Computed values

crystal & space group & case & functional & remark & result \\
\hline
InGaZnO4 (R3m) with W on 11.1% of the Ga sites (1.4×10²¹ cm⁻³) & - & crystal with Ga and Zn in separate layers, periodic array of neutral dopants, at the undoped r2SCAN lattice, site symmetry m, no spin-orbit coupling & LAK on r2SCAN geometries & the same calculation in HSE06 missed its lab check; another form is close in energy, and other methods may prefer it & computed ΔE_g (undoped host, same electron density, jellium background) 0.017 eV; optical band gap widening (undoped host, same electron concentration, jellium background) 1.343 eV; m*_opt (undoped host + jellium, same electron concentration) 0.465 m_e; unscreened ħω_p (undoped host, same electron count, jellium background) 2.01 eV \\
amorphous InGaZnO4 with a surface OH concentration of 6.9 × 10¹⁴ cm⁻² & - & etch step *Ga + *OH + HF(g) → *Ga-F + H2O(g) (HF turning OH into H2O, with its F going to Ga), surface area of 1.16 nm² per cell & r2SCAN+rVV10 & not checked against measurements; one patch of a glass that a learned potential made; the barrier may be largely the molecule's release from another site; the surface is metastable, as it has a lower form & forward activation barrier starting from the adsorbed reactant 0.16 eV; transition-state energy relative to the separated reactants -0.75 eV; barrier for the reverse step, starting from the adsorbed products 0.39 eV; highest overall barrier between any state and a later state, with the desorption step counted 0.80 eV \\
BaPtP & P213, cubic & relaxed using the r2SCAN functional & PBEsol + Boltzmann transport with a constant mean free path & the same calculation in r2SCAN missed its lab check; the mean Hall coefficient's sign depends on the scattering that is assumed & weak-field ordinary Hall coefficient at 295 K 20.3 ×10⁻¹⁰ m³/C \\
lanthanum-doped HfO2, monoclinic P21/c polymorph, 6.25% cation-site substitution, 1.56% of O sites vacant as compensation & - & ε_xx = ε_yy = -3% referred to the polar phase's (111) plane, this phase's own lowest-energy orientation, one SQS realization, Hf30La2O63 & DFT-LDA & not checked against measurements & average low-frequency dielectric constant at constant strain 18.7; ε_r,⊥ (static, clamped), long axis ~55° and twofold axis ~55° to the film's normal, normal within its acute angle 19.9; mean optical dielectric constant 5.04; minimum principal value of the static relative permittivity tensor at fixed strain 14.5; intermediate principal value of the clamped static dielectric tensor 19.3; largest principal static relative permittivity ε^S 22.2 \\